We ran G0W0@ωB97X-D3(BJ)//ωB97X-D3(BJ) on gaseous CF4 (name: carbon tetrafluoride) (remark: not checked against measurements) and found that its binding energy of occupied level 4, counted from the highest, with levels of like energy grouped is 22.1 eV, its binding energy of occupied level 5, counted from the highest, with levels of like energy grouped is 24.9 eV and its binding energy of occupied level 6, counted from the highest, with levels of like energy grouped is 39.2 eV.